Crystal, Space group, Functional, Electron mean free path at 300 K [nm]
tetragonal Fe5Co5Al6Si4, "I-4, No. 82", "phonons alone in PBEsol, at 300 K", 96.4
hexagonal Dy2PbN, "P6_3/mmc, No. 194", "phonons alone in r2SCAN, at 300 K", 9.0